Computed values

Within DFT-r2SCAN, SrMgPdGe₂ in I-4m2 is found to have a lowest Γ-point phonon frequency excluding acoustic modes (imaginary reported as negative) of 85.98 cm⁻¹.
Within DFT-r2SCAN, AgAl₄ in P-6m2 is found to have an average volume per atom of 16.2 Å3/atom.